First-principles data

When titanium orthosilicate (TiSiO₄) [No. 186] (+0.5% biaxial strain parallel to (0001)) is calculated with GGA-PBEsol, the energy relative to the unstrained cell is 0.401 meV/atom and the mean in-plane stress, positive in tension is 0.733 GPa. We ran r2SCAN meta-GGA on In3Al3N5P [P3m1] (+1.5% biaxial strain in the (0001) plane) and found that its energy relative to the unstrained cell is 5.053 meV/atom and its mean in-plane stress, positive in tension is 3.803 GPa. When ordered TaAs₀.₅P₀.₅ [No. 44] (+1.6% biaxial strain parallel to (100)) is calculated with MACE-MPA-0 (machine-learned potential), the energy relative to the unstrained cell is 9.219 meV/atom and the mean in-plane stress, positive in tension is 5.446 GPa. When Mg2Cd2S3Se [Cmmm] (-1% biaxial strain in the (010) plane) is calculated with PET-OMAD-S (machine-learned potential), the energy relative to the unstrained cell is 1.879 meV/atom and the mean in-plane stress, positive in tension is -1.591 GPa. When HfO2 [Pca21] (-3.6% biaxial strain in the (001) plane) is calculated with PET-OMAD-S (machine-learned potential), the energy relative to the unstrained cell is 45.38 meV/atom and the mean in-plane stress, positive in tension is -19.38 GPa. We ran Stillinger-Weber (force field) on a sheet of WMoS4 (-0.75% biaxial strain in its plane) and found that its energy relative to the unstrained cell is 1.462 meV/atom and its mean in-plane stress, positive in tension is -1.131 N/m. We ran EAM (force field) on hcp copper (+2% biaxial strain parallel to (0001)) and found that its energy relative to the unstrained cell is 7.246 meV/atom and its mean in-plane stress, positive in tension is 4.768 GPa. When ZnPbO₂ [No. 99] (-3% uniaxial deformation along [100], cell otherwise fixed) is calculated with DFT-LDA, the energy relative to the unstrained cell is 5.770 meV/atom and the uniaxial stress, positive in tension is -3.927 GPa. We ran rev-vdW-DF2 on YGe₂SbTe₅ [No. 156] (-0.75% biaxial strain parallel to (0001)) and found that its energy relative to the unstrained cell is 0.867 meV/atom and its mean in-plane stress, positive in tension is -0.594 GPa. When Hf₂ZrSnS₈ [No. 10] (+2.4% biaxial strain parallel to (001)) is calculated with MACE-MPA-0+D3(BJ) (machine-learned potential), the energy relative to the unstrained cell is 12.72 meV/atom and the mean in-plane stress, positive in tension is 3.655 GPa. We ran PET-OMat-S (machine-learned potential) on In₅GaSb₆ [No. 12] (under +2.4% shear between [010] and [001]) and found that its energy relative to the unstrained cell is 0.128 meV/atom and its shear stress is 0.039 GPa. When YAgTe₂ [No. 113] (+2% axial strain in the [110] direction) is calculated with GGA-PBEsol, the energy relative to the unstrained cell is 2.055 meV/atom and the uniaxial stress, positive in tension is 1.177 GPa. We ran PET-OMat-S (machine-learned potential) on MoCoSi [No. 216] (-1% biaxial strain parallel to (001)) and found that its energy relative to the unstrained cell is 2.453 meV/atom and its mean in-plane stress, positive in tension is -2.774 GPa. We ran r2SCAN meta-GGA on palladium diantimonide (PdSb₂) [No. 15] (-1.2% biaxial strain parallel to (001)) and found that its energy relative to the unstrained cell is 2.720 meV/atom and its mean in-plane stress, positive in tension is -1.395 GPa. When W₃S₅Se [No. 8] (+3% biaxial strain parallel to (001)) is calculated with r2SCAN+D3(BJ)-ATM, the energy relative to the unstrained cell is 28.93 meV/atom and the mean in-plane stress, positive in tension is 7.936 GPa. We ran PET-MAD-S 1.6 (machine-learned potential) on LaZr₃Si₄ [No. 6] (-2.25% biaxial strain parallel to (001)) and found that its energy relative to the unstrained cell is 12.64 meV/atom and its mean in-plane stress, positive in tension is -4.735 GPa. When ordered Mg₀.₈Zn₀.₂O [No. 166] (-0.5% axial strain in the [0001] direction) is calculated with SevenNet-0 (machine-learned potential), the energy relative to the unstrained cell is 0.181 meV/atom and the uniaxial stress, positive in tension is -1.188 GPa. We ran GFN1-xTB (tight binding) on ordered Hf₀.₂₅Ti₀.₇₅N [No. 123] (-1.5% biaxial strain parallel to (100)) and found that its energy relative to the unstrained cell is 4.976 meV/atom and its mean in-plane stress, positive in tension is -6.396 GPa. We ran MACE-MPA-0 (machine-learned potential) on MoNiP2 [P-3m1] (+0.8% biaxial strain in the (0001) plane) and found that its energy relative to the unstrained cell is 1.276 meV/atom and its mean in-plane stress, positive in tension is 1.873 GPa. When Cu₄NH [No. 215] (+2.4% biaxial strain in (001), no Poisson relaxation) is calculated with GGA-PBEsol, the energy relative to the unstrained cell is 9.063 meV/atom and the mean in-plane stress, positive in tension is 5.650 GPa. We ran PET-OMat-S (machine-learned potential) on TiNi₁₅Al₄ [No. 123] (+1.5% biaxial strain parallel to (110)) and found that its energy relative to the unstrained cell is 5.526 meV/atom and its mean in-plane stress, positive in tension is 5.160 GPa. When InAlN2 [P3m1] (+1.5% uniaxial strain along [0001], other dimensions held) is calculated with CHGNet 0.3.0+D3(BJ) (machine-learned potential), the energy relative to the unstrained cell is 2.385 meV/atom and the uniaxial stress, positive in tension is 4.228 GPa. We ran GGA-PBE on zinc-blende GaSb [F-43m] (+1% biaxial strain in the (001) plane) and found that its energy relative to the unstrained cell is 1.323 meV/atom and its mean in-plane stress, positive in tension is 0.708 GPa. We ran PET-OMat-S (machine-learned potential) on Sr₂MgReO₆ [No. 225] (under +4.5% shear between [001] and [110]) and found that its energy relative to the unstrained cell is 5.972 meV/atom and its shear stress is 3.368 GPa. When tantalum pentoxide (Ta₂O₅) [No. 55] (-1.2% biaxial strain parallel to (010)) is calculated with MACE-MPA-0 (machine-learned potential) (remark: doubtful: it relaxed to a cell whose proportions differ from the given one's by over 8%), the energy relative to the unstrained cell is 1.299 meV/atom and the mean in-plane stress, positive in tension is -1.008 GPa. We ran PET-MAD-S 1.6 (machine-learned potential) on ScAl3N4 [Pm-3m] (+3% uniaxial strain along [110]) and found that its energy relative to the unstrained cell is 11.80 meV/atom and its uniaxial stress, positive in tension is 13.44 GPa. We ran PET-MAD-S 1.6 (machine-learned potential) on HfTaC2 [Pm] (+1.5% shear strain between [001] and [010]) and found that its energy relative to the unstrained cell is 1.572 meV/atom and its shear stress is 2.936 GPa. We ran PBE+D4 on In₂Ga₂SSe₃ [No. 156] (-2% biaxial strain parallel to (0001)) and found that its energy relative to the unstrained cell is 6.640 meV/atom and its mean in-plane stress, positive in tension is -2.143 GPa. We ran PET-MAD-S 1.6 (machine-learned potential) on lanthanum copper oxysulfide (LaCuOS) [No. 129] (-3% axial strain in the [110] direction) and found that its energy relative to the unstrained cell is 5.842 meV/atom and its uniaxial stress, positive in tension is -3.791 GPa. When CdZn₅S₆ [No. 156] (+1.5% biaxial strain parallel to (0001)) is calculated with Stillinger-Weber (force field), the energy relative to the unstrained cell is 3.641 meV/atom and the mean in-plane stress, positive in tension is 1.971 GPa. We ran SevenNet-0 (machine-learned potential) on rosiaite-type calcium metaantimonate (+0.75% axial strain in the [11̄00] direction) and found that its energy relative to the unstrained cell is 0.381 meV/atom and its uniaxial stress, positive in tension is 1.180 GPa. When BiTe [R-3m] (-0.5% biaxial strain in the (0001) plane) is calculated with MACE-MPA-0 (machine-learned potential) (remark: doubtful: it relaxed to a cell whose proportions differ from the given one's by over 8%), the energy relative to the unstrained cell is 0.029 meV/atom and the mean in-plane stress, positive in tension is -0.027 GPa.